- bare m-HfO2(-111) surface, surface Hf atom (bonded to 6 O, and to Cl of the adsorbate; 1.2 Å below the adsorbate-free surface's top heavy atom; one of 2 alike) beside the adsorbed product of the step HfCl3* → HfCl2* + Cl* (earlier: HfCl4 dissociates at its bond to Cl), θ = 0.76 nm⁻²: HSE06 ΔSCF on r2SCAN+rVV10 geometries (remark: its lab check passed, but had no case like this; the product may have lower forms; less sure for a transition metal in a compound) Hf 4f7/2 relative binding energy (substrate line set to zero) 0.19 eV